Calculated properties

With HSE06, we obtain for a Na interstitial (Na_i) in MgO (magnesium oxide) (charge state +1) an isotropic on-site force constant of Na of 19.1 eV/Å².
With ωB97M-V/C-PCM//B3LYP-D4, we obtain for the Ti-O bond-breaking reaction in wet etching of Ti silicate by aqueous H3PO4 (cluster model Ti(OSiH3)2(OH)-OSiH3) (3 additional explicit water molecules, 1 M etchant, pathway in which the metal first binds the incoming group) (remark: this method missed its lab check; the change with temperature is unreliable; rough, as its top isn't a saddle; the metal has fewer neighbors than in many solids, so may react far more easily than its film; the metal may hold too few waters; ωB97M-V's barriers on metals are below measured ones; forms with a further bridge, which can be much lower, were left out) a log10(k_Eyring/s⁻¹) per bond at 80 °C with 1 mol/L etchant of 4.2 and a log10(k_Eyring/s⁻¹) per bond at 160 °C with 1 mol/L etchant of 5.7.
Calculations on the decomposition of AlH(CH3)2* to Al(CH3)2* + H* over aluminum-terminated RuAl(100) with preadsorbed ruthenium (22.3 atoms/nm²) (slab area 1.07 × 10⁻¹⁴ cm² per cell) with harmonic transition-state theory on r2SCAN+rVV10//rev-vdW-DF2 (remark: the same calculation in rev-vdW-DF2 missed its lab check on clean surfaces' barriers; a bond is so stretched that an adsorbate may be little more than its pieces; the program warned about an electronic state; an adsorbed state may be short-lived; it may split as it lands; the layer has a lower arrangement that the search missed; the layer is metastable) yield a log10 of the rate constant of the forward reaction in s⁻¹ at 200 °C of 12.8, a log10 of the rate constant of the forward reaction in s⁻¹ at 300 °C of 12.8 and a log10 of the rate constant of the forward reaction in s⁻¹ at 400 °C of 12.9.
With PBE0-D3(BJ)/SMD//B3LYP-D4, we obtain for Si-O scission by HF2⁻(aq) in Si(OH)3-OSi(CH3)3 (silylated oxide/low-k cluster model) (3 extra explicit H2O, [etchant] = 1 M, associative pathway) (remark: this method missed its lab check; in ωB97M-V/SMD it lies below a neighboring minimum, so is no barrier from that side) a ΔG(isolated reactants → transition state 2) for cleavage of the Si–O bond at 25 °C of 45.5 kJ mol⁻¹.
Calculations on an O atom (bonded to 1 In and 2 Ga at 1.79 to 2.11 Å) in amorphous In-Ga oxide (In:Ga = 1:2) (defect-free, quenched sample 7) with r2SCAN (remark: such values missed their lab check; a learned potential made the glass) yield a C_Q(¹⁷O) of 5.53 MHz and a ηQ of 0.52.
Calculations on the gas-phase dissociative ionization e⁻ + AsMe2(NEtMe) → AsMe(NEtMe) + CH3⁺ + 2 e⁻ with r2SCAN-D4//ωB97X-D3(BJ) (remark: not checked against measurements) yield a thermochemical onset at 0 K of 12.49 eV.
Calculations on Mn on Si's site at the Lomer edge dislocation in Si (space group Fd-3m) (Burgers vector 1/2⟨110⟩, line along ⟨110⟩, glide plane (001), core structure: 5/7 ring, one defect per 15.4 Å of line) with r2SCAN (remark: this method missed its lab check; may be much too strong, as the cell's other dislocations add to the shear; the crystal between the cell's cores is strongly sheared) yield a binding energy to the dislocation (positive = attractive) at a Fermi level 0.21 eV above the VBM of 1.11 eV and a binding energy to the dislocation (positive = attractive) at a Fermi level 0.54 eV above the VBM of 1.40 eV.
With rev-vdW-DF2, we obtain for the *Ta(NH2)I4 + *H → *Ta(NH2)I3 + *HI step over N-terminated ε-phase TaN(10-11) (remark: this method missed its lab check; the barrier may be far too high, as the path may not begin at the reactant's lowest pose; no saddle, and the path may rise further) an E_max(proposed path) − ΣE(separately adsorbed reactants) of 2.28 eV.
Calculations on S-doped GaAlAs2 (P-4m2, 3.12% of As sites substituted, 6.8×10²⁰ cm⁻³) (ordered alloy phase, periodic dopants in the neutral charge state, undoped r2SCAN lattice vectors, spin-orbit effects omitted) with HSE06 on r2SCAN geometries (remark: this method missed its lab check; the sampled k-points may miss some valleys) yield an absorption-edge blueshift for the pristine host with as many added electrons and a uniform compensating background of 0.335 eV, an electron optical effective mass (undoped host, same electron concentration, jellium background) of 0.323 m_e and an intraband plasma frequency of the pure host at equal electron doping with a homogeneous neutralizing background of 1.71 eV.
With ωB97M-V/SMD//B3LYP-D4, we obtain for the first transition state in the aqueous oxidation of the Ge-Si bond of GeH(SiH3)(OH)-SiH3 (a cluster model of SiGe) by ClO⁻ (3 further explicit waters, etchant at 1 mol/L, multistep oxidation; at this point: Si-O forms) a Wiberg bond order (WBO) of the germanium–silicon bond to the leaving group of 0.94, a partial charge on the central Ge from IAO population analysis of 0.46 e and an IAO partial charge of the leaving silicon atom of 0.46 e.
With PBEsol, we obtain for VSi2 (space group P6222) (C40 structure, in shear on (0001) along [01-10], other stresses relaxed) (remark: not checked against measurements) an engineering shear strain γm corresponding to the stress maximum of 21 %.
Calculations on the reaction Ir(C2H4)2(Cp)* → Ir(cyclo[CCHCHCHCH])(C2H4)2* + H* on Ir(211) precovered with 7.7 CO per nm² (slab area 1.82 × 10⁻¹⁴ cm² per cell) with RPBE//rev-vdW-DF2 (remark: the barrier may be far too high, as the top wasn't joined to the reactant; any barrier to entering the layer is left out; no saddle, as the path falls straight to the products) yield a maximum energy along the proposed reaction path, relative to the gas-phase reactant of 3.69 eV.
With r2SCAN on r2SCAN+rVV10 geometries, we obtain for an N atom (in C9H17N2Zr; bonded to 2 C and Zr; one of 2 alike) of reacted ZrCp(NMe2)3 (split into C9H17FN2Zr (with F from the slab, with no bond to the surface) and C2H6N (on Si)) on F-covered α-cristobalite SiO2(101) (F coverage = 4.9 nm⁻²) (θ = 0.61 nm⁻²) (remark: other products may be lower) a Bader effective charge of nitrogen in the ground state of -1.31 e, a Bader charge on N in the core-hole state, including the charge of the hole of -1.22 e, an extra electrons in the adsorbate's Bader volumes with the core hole relative to the ground state (overestimate of charge transfer) of 0.09 and a spread of the N 1s initial-state shifts across like atoms (highest minus lowest) of 0.25 eV.
With PBEsol on HSE06 geometries, we obtain for the Mn-N pair (Mn_Ga–N_i) in GaN (gallium nitride) (charge 0, spin 5/2, about C1 symmetry, nucleus: N with 1 N at 1.30 Å, 2 Ga at 1.96 to 1.98 Å and 1 Mn at 2.01 Å, part of the defect, 2.01 Å from the atom with the most spin) (remark: a state with opposed spins is lower; not HSE06's ground state) a ¹⁴N isotropic hyperfine coupling constant of 1.11 MHz, a ¹⁴N dipolar HFCC A_dip (A∥ = A_iso + 2A_dip) of 2.48 MHz, a ¹⁴N nuclear quadrupole coupling constant of -1.86 MHz and a N↑ − N↓ in the atom's Voronoi cell of 0.191 electrons.
Calculations on a free-standing (0001) nanofilm (thickness 3.1 nm) of hexagonal IrAl3 (space group P63/mmc) (24-atomic-layer slab with two Al-terminated surfaces, each cleaved 1.32 Å above the underlying mixed Al–Ir layer) with RPBE on rescaled r2SCAN geometries (remark: this method missed its lab check on elements' work functions) yield a Φ of 3.74 eV.
Calculations on the Zr-O bond-breaking reaction in wet etching of Zr silicate by aqueous H3PO4 (cluster model Zr(OSiH3)2(OH)-OSiH3) (3 additional explicit water molecules, 1 M etchant, pathway in which the metal first binds the incoming group) with r2SCAN-D4/SMD//B3LYP-D4 (remark: this method missed its lab check; in ωB97M-V/SMD it lies below a neighboring minimum, so is no barrier from that side; includes the metal's uptake of water; the metal may hold too few waters; forms with a further bridge, which can be much lower, were left out) yield a Gibbs free energy change from the isolated reactants to the second transition state (hydrogen transfer) at 25 °C of -55.8 kJ mol⁻¹.
With DD-PBE0 on HSE06 geometries, we obtain for the Ga-vacancy pair (Ga_Al–V_N) in AlN (aluminum nitride) (charge -2, spin 1/2, about Cs symmetry, nucleus: Al with 3 N at 1.99 to 2.01 Å, with the most spin) (remark: the isotropic part lacks core polarization) an a_iso(²⁷Al) of 67.3 MHz and a ²⁷Al dipolar hyperfine coupling b (A∥ = a_iso + 2b) of 12.6 MHz.
With HSE06 on r2SCAN geometries, we obtain for a Zn atom (bonded to 3 O and 1 H; to 4 O without the defect; 1.68 Å from the defect) at an O vacancy with one H 2.1 Å away (charge -1; as H on metal; the missing O was bonded to 1 Ga and 2 Zn; the metals nearest to the vacant site are Ga at 1.4 Å, Zn at 1.7 Å, Zn at 1.7 Å, Zn at 2.9 Å and Ga at 3.2 Å) in amorphous Ga-Zn oxide (Ga:Zn = 1:5) (remark: such values missed their lab check; a learned potential made the glass; metals trap two of the electrons, and in HSE06 such forms are almost never as stable as charge +1; the sign means little, as η is near 1) a C_Q(⁶⁷Zn) of -21.4 MHz.
With LAK on r2SCAN geometries, we obtain for a Ga atom (neighbours O at 1.86, 1.92, 1.92, 2.04 and 2.13 Å; nearest metal Ga at 3.01 Å; 4.83 Å from the defect) at an O vacancy with two H 2.3 and 2.4 Å away (charge +1; as H2; the missing O was bonded to 3 Ga; the metals nearest to the vacant site are Ga at 1.7 Å, Ga at 2.6 Å, Ga at 2.8 Å, Ga at 2.9 Å and Ga at 3.4 Å) in amorphous Ga-Zn mixed oxide with a molar Ga-to-Zn ratio of 5:1 (remark: a learned potential made the glass; this form is never the stable one in HSE06) a s-orbital spin population in the atom's PAW sphere of 0.003 electrons, a p-orbital spin population in the atom's PAW sphere of 0.002 electrons and an on-site d spin population (PAW sphere) of 0.001 electrons.
Calculations on the gas-phase protolysis TaF4I + HI → TaF3I2 + HF with ωB97X-D3(BJ) yield an activation entropy ΔS‡ at 298 K and 1 bar for the singlet pathway from isolated reactants of -153.5 J/(mol K) and a ZPE contribution to ΔH‡ relative to the separated reactants on the singlet surface of -0.4 kJ mol⁻¹.
Calculations on the band of the Hf-N stretch of NH2 bonded to Hf (mixed with the rock of NH2 bonded to Hf and Si; one mode per cell) at the reacting site after the step N-HfCl3* + NH3 → N-HfCl2(NH2)* + HCl (earlier: HfCl4 binds at N-H and loses Cl as HCl) on β-Si3N4(0001) with 6.0 NH2 and 6.0 NH per nm² (1.5 nm² cell) with PBEsol (remark: the product may have lower forms) yield a d_avg of the bonds involved in the stretching mode of 2.118 Å.
Calculations on CH3NH2 on the Si-terminated (110) surface of Mo5Si3 with rev-vdW-DF2 (remark: this method missed its lab check on binding energies) yield a Gibbs free energy change on adsorption (harmonic) at 200 °C and 10 Pa of 0.18 eV, a Gibbs free energy change on adsorption (harmonic) at 300 °C and 10 Pa of 0.42 eV and a Gibbs free energy change on adsorption (harmonic) at 400 °C and 10 Pa of 0.67 eV.
With r2SCAN+rVV10 + harmonic transition-state theory on rescaled r2SCAN geometries and vibrations, we obtain for S migration by the interstitial mechanism in TiSi2 (space group Cmcm) (on the way S takes a site of Si and pushes that atom out, in the slowest direction, along [010]) (remark: not checked against measurements; an unconverged hop may be higher; most of the impurity would be trapped at vacancies, so a measured diffusivity would be lower) a log₁₀ D (D in m²/s) at 100 °C of -24.1, a log₁₀ D (D in m²/s) at 400 °C of -16.2, a log₁₀ D (D in m²/s) at 800 °C of -12.7, an apparent activation energy of the diffusion coefficient at 400 °C of 1.29 eV and a log10 D0 (D0 in m²/s, T = 400 °C) of -6.6.
With HISS + transition-state theory with a kT/h prefactor, we obtain for V_O near the a-La2O3/a-SiO2 interface (1.2 Å into the amorphous SiO2 from interface 1, total charge 0, reaction: Si-Si + H2 → Si-H + H-Si) (remark: one path at one site in one model; may include a change elsewhere in the stack; not checked against measurements) a log10 kf (kf in s⁻¹, ZPE-corrected) at 125 °C of -16.9, a log10 kf (kf in s⁻¹, ZPE-corrected) at 400 °C of -4.5, a log10 k_−1 (k_−1 in s⁻¹, reverse step, ZPE-corrected) at 125 °C of -23.2 and a log10 k_−1 (k_−1 in s⁻¹, reverse step, ZPE-corrected) at 400 °C of -8.2.
Calculations on an In atom (neighbours O at 2.07, 2.08, 2.12, 2.24 and 2.34 Å; nearest metal Zn at 3.00 Å; 2.47 Å from the defect) at an O vacancy with one H 3.5 Å away (charge 0; as H on metal; the missing O was bonded to 2 In, 1 Ga and 1 Zn; the metals nearest to the vacant site are Zn at 1.9 Å, In at 1.9 Å, Zn at 2.7 Å, In at 2.7 Å and In at 3.5 Å) in amorphous In-Ga-Zn oxide (In:Ga:Zn = 4:1:1) with HSE06 on r2SCAN geometries (remark: not checked against measurements; a learned potential made the glass; it may ionize in a larger cell; this method's Ga and In couplings were 30 to 70% too small in two measured radicals; the isotropic part lacks core polarization; this form is never the stable one in HSE06) yield an A_iso(¹¹⁵In) of 44.6 MHz, a weakest principal hyperfine coupling to the indium-115 nucleus of 40.7 MHz, an intermediate-magnitude principal value of the ¹¹⁵In hyperfine tensor of 41.5 MHz and a ¹¹⁵In A-tensor principal value (largest by absolute value) of 51.5 MHz.
Calculations on an O atom (bonded to 2 In and 2 Zn; 3.54 Å from the defect) at an O vacancy with one H 3.4 Å away (charge -1; as H on metal; the missing O was bonded to 3 In and 1 Zn; the metals nearest to the vacant site are In at 1.7 Å, In at 2.0 Å, In at 2.4 Å, In at 2.5 Å and Zn at 3.7 Å) in amorphous In-Zn mixed oxide with a molar In-to-Zn ratio of 5:1 with r2SCAN (remark: such values missed their lab check; a learned potential made the glass; the structure isn't a minimum in HSE06; it may ionize in a larger cell; metals trap two of the electrons, and in HSE06 such forms are almost never as stable as charge +1) yield a C_Q(¹⁷O) of -2.12 MHz and a ηQ of 0.87.
Calculations on S on P's site next to a vacancy of In in zinc-blende InP (space group F-43m) (in its lowest form at each charge) with HSE06 (remark: the spin is unsure; it may have changed its form) yield a charge transition level ε(0/-1) relative to the VBM at -2% biaxial strain in the (001) plane, most favorable defect orientation of 0.306 eV.
Calculations on gaseous Hf(NH2)(NMe2)2 (name: amidobis(dimethylamido)hafnium) with binary-encounter-Bethe (BEB) theory on G0W0 levels//ωB97X-D3(BJ) (remark: not checked against measurements) yield a total electron impact ionisation cross-section at 50 eV of 25.4 Å², a total electron impact ionisation cross-section at 70 eV of 26.4 Å², a total electron impact ionisation cross-section at 100 eV of 25.4 Å², a total electron impact ionisation cross-section at 200 eV of 19.9 Å², a total electron impact ionisation cross-section at 500 eV of 11.6 Å² and a total electron impact ionisation cross-section at 1000 eV of 7.00 Å².
Calculations on a Ga atom (bonded to 4 O at 1.84 to 1.90 Å) in amorphous Ga-Zn mixed oxide with a molar Ga-to-Zn ratio of 1:2 (defect-free, melt-quenched sample 6) with HSE06 on r2SCAN geometries (remark: such values missed their lab check; a learned potential made the glass) yield a ⁷¹Ga quadrupole coupling constant (C_Q) of 18.3 MHz.
Calculations on the gas-phase reaction W(CO)5(CNMe) → W(CO)5 + CNMe (CNMe: methyl isocyanide) with a collision-limit estimate on CCSD(T)//PBE0-D3(BJ) (remark: not checked against measurements) yield an upper-bound log10 k(p→∞) at 200 °C, with k in s⁻¹ of -5.0, an upper-bound log10 k(p→∞) at 300 °C, with k in s⁻¹ of -1.0 and an upper-bound log10 k(p→∞) at 400 °C, with k in s⁻¹ of 1.8.
With HSE06, we obtain for a Ni substitutional on Ti (Ni_Ti) in rutile titanium dioxide (charge -2, spin 1, about D2h symmetry, nucleus: O with 2 Ti at 1.86 to 1.87 Å and 1 Ni at 2.05 Å, 2.05 Å from the atom with the most spin, mean of 4 alike) a p-orbital spin population in the atom's PAW sphere of 0.029 electrons.
Calculations on cubic KTaO3 (potassium tantalate) (space group Pm-3m) (cubic perovskite, uniaxial tension along [111], lateral stresses relaxed) with r2SCAN (remark: run without spin, though a magnetic state lies lower at the highest stress; past the first instability in r2SCAN) yield a length of the most stretched K–O bond at 15% tensile strain of 3.080 Å, a length of the most stretched K–O bond at 17.5% tensile strain of 3.126 Å, a length of the most stretched K–O bond at 20% tensile strain of 3.173 Å, a length of the most stretched K–O bond at 22.5% tensile strain of 3.220 Å, a length of the most stretched K–O bond at 25% tensile strain of 3.268 Å and a length of the most stretched K–O bond at 27.5% tensile strain of 3.317 Å.